| crystal | space group | system | method | remark | result |
|---|---|---|---|---|---|
| CrZr₆As₂ | No. 189 | - | r2SCAN meta-GGA | - | relative change in magnetic moment per unit volumetric strain, (dM/M)/(dV/V) 2.34; hydrostatic bulk modulus 110 GPa |
| AgInCr₂O₈·2H₂O | No. 2 | - | r2SCAN meta-GGA | - | VB1–VB2 splitting 0.77 eV |
| InCa₂Si₂ | No. 65 | - | r2SCAN meta-GGA | - | L* value 73; CIELAB a* 7; b* coordinate in CIELAB colour space -2; chroma C* 8 |
| RhNi₂Se₄ | No. 2 | - | r2SCAN meta-GGA | - | imaginary part of the dielectric constant due to interband transitions at 3 eV 11; imaginary part of the dielectric constant due to interband transitions at 5 eV 5.6 |
| Fe₃Cu₂P₆TeO₂₄ | No. 1 | - | HSE06 hybrid DFT | - | theoretical minimum vertical gap between the valence and conduction bands 0.18 eV |
| IrPt₂Se₆ | No. 12 | 193Ir Mössbauer spectroscopy | r2SCAN+rVV10 | - | Ir Mössbauer isomer shift with respect to iridium metal -0.44 mm/s |
| CuBa₂Te₂F₂ | No. 115 | - | r2SCAN+rVV10 | - | average QTAIM charge of Ba 1.55 e; average QTAIM charge of Cu 0.16 e; average QTAIM charge of Te -0.77 e; average QTAIM charge of F -0.86 e |
| PdCu₂SiTe₄ | No. 121 | - | r2SCAN+rVV10 | - | total DOS at the Fermi energy calculated with SOC 0.50 per eV per atom |
| OsTb₂B₆ | No. 55 | - | r2SCAN meta-GGA | - | C11 459 GPa; C12 61.1 GPa; C13 118 GPa; C22 497 GPa; C23 97.5 GPa; C33 440 GPa |
| W₃NpK₂O₁₂ | No. 166 | - | r2SCAN meta-GGA | - | electron DOS mass m_de 0.91 m_e; effective density of states in the conduction band at 300 K 2.2e+19 per cm³; energy distance to the next-lowest conduction band with the same spin orientation 0.02 eV; effective mass (holes) 4.1 m_e; density of states effective mass of holes 4.1 m_e; valence band effective density of states N_v at 300 K 2e+20 per cm³ |
| RbTlHg2Cl8 | P-1 | - | r2SCAN+rVV10 | - | theoretical minimum vertical gap between the valence and conduction bands 2.36 eV; theoretical SOC-corrected band gap 2.25 eV |
| Ga₂Ag₃Mg | No. 65 | - | r2SCAN meta-GGA | - | Ag 4d electron count per atom (filled states) 9.8; barycentre of the filled part of the Ag 4d band referenced to the Fermi energy -5.32 eV; Ga 4s electron count per atom (filled states) 1.4; barycentre of the filled part of the Ga 4s band referenced to the Fermi energy -6.24 eV; Ga 4p electron count per atom (filled states) 2.6; barycentre of the filled part of the Ga 4p band referenced to the Fermi energy -3.44 eV |
| VThO₄Br | No. 12 | - | r2SCAN meta-GGA | - | electron mass parallel to the a-axis 4.0 m_e; electron effective mass along [010] 6.0 m_e; effective electron mass along c* 7.4 m_e |
| TiSe2 | P-3c1 | - | r2SCAN+rVV10 | - | Ti 3d electron count per atom (filled states) 2.7; barycentre of the filled part of the Ti 3d band referenced to the Fermi energy -2.94 eV; Se 4p electron count per atom (filled states) 4.5; barycentre of the filled part of the Se 4p band referenced to the Fermi energy -2.96 eV |
| AlGaV | No. 139 | - | r2SCAN meta-GGA | - | wavelength at the reflectance minimum 690 nm; dip reflectivity R_dip 47 % |
| IrRhCl₆ | No. 5 | - | r2SCAN+rVV10 | - | CBM effective mass 3.10 m_e |
| NiYbC₂ | No. 38 | - | r2SCAN meta-GGA | metallic, and in good metals electrons carry most of the heat | B/G 1.47; longitudinal elastic wave velocity (v_l) 5.50 km/s; transverse sound velocity 3.28 km/s; mean sound speed 3.64 km/s; T_D 474 K; minimum lattice thermal conductivity 1.3 W m-1 K-1 |
| Sr2Mg2Al15 | R-3m | - | r2SCAN meta-GGA | - | average QTAIM charge of Sr 1.30 e; average QTAIM charge of Mg 1.52 e; average QTAIM charge of Al -0.37 e |
| CsBC₃ClF₉ | No. 198 | - | r2SCAN meta-GGA | - | magnitude of the B quadrupole coupling constant 1.72 MHz; highest B NQR frequency 0.861 MHz; principal EFG component V_zz at the C site -5.59 ×10²¹ V/m²; (V_xx − V_yy)/V_zz at the C site 0.01; principal EFG component V_zz at the Cl site 21.4 ×10²¹ V/m²; (V_xx − V_yy)/V_zz at the Cl site 0.00 |
| TaSBr | No. 216 | - | r2SCAN meta-GGA | - | shortest Ta–S distance 2.40 angstrom; shortest Ta–Br distance 2.82 angstrom |
| TlMnAuS2 | Cmme | - | r2SCAN meta-GGA | - | effective mass of holes in the a direction 0.51 m_e; hole effective mass along the c axis 1.1 m_e; hole effective mass along the b axis 2.3 m_e |
| AlAg₃La₆ | No. 11 | - | r2SCAN meta-GGA | - | PDOS(E_F) of lanthanum 5d orbitals per eV per atom of La 1.12; PDOS(E_F) of lanthanum 4f orbitals per eV per atom of La 0.12; PDOS(E_F) of silver 4d orbitals per eV per atom of Ag 0.060; PDOS(E_F) of aluminum 3p orbitals per eV per atom of Al 0.36 |
| Pt₆IrNi | No. 139 | - | r2SCAN meta-GGA | - | average QTAIM atomic volume of Ni 9.5 Å³; average QTAIM atomic volume of Ir 15.0 Å³; average QTAIM atomic volume of Pt 15.5 Å³ |
| Cu9Ti2O6(B2O5)2(BO3)2 | P-1 | - | r2SCAN+U | - | Cu 3d electron count per atom (filled states) 9.2; occupied Cu 3d band center relative to the valence band maximum -3.29 eV; Ti 3d electron count per atom (filled states) 1.9; occupied Ti 3d band center relative to the valence band maximum -3.56 eV; B 2p electron count per atom (filled states) 1.1; occupied B 2p band center relative to the valence band maximum -5.12 eV |